DFT results

Within DFT-r2SCAN, interstitial H near the interface of HfO2 on GaN(0001) (4.6 Å into the amorphous HfO2 from interface 2, the N face, (000-1), of GaN against HfO2, bonded to 1 O at charge +1, bonded to 3 Hf at charge -1) (remark: one site in one model; one charge is only metastable; the H stays a proton, with its electrons on the stack's own atoms; the same calculation in HSE06 missed its lab check) is found to have an energy of the +1/0 transition level relative to the valence-band edge of GaN of 3.39 eV.
Within DFT-r2SCAN, an Ag-for-Ti substitution (AgTi) in rutile titanium dioxide (net charge +1 e) (remark: metastable, as the same atoms form a lower defect) is found to have an O Bader charge (mean of 6 atoms, 2.0 Å from defect centre) of -0.98 e, a Ti Bader charge (mean of 2 atoms, 3.0 Å from defect centre) of 2.35 e, an O Bader charge (mean of 4 atoms, 3.5 Å from defect centre) of -1.16 e, an O Bader charge (mean of 3 atoms, 3.6 Å from defect centre) of -1.16 e and an O Bader charge (mean of 2 atoms, 4.1 Å from defect centre) of -1.17 e.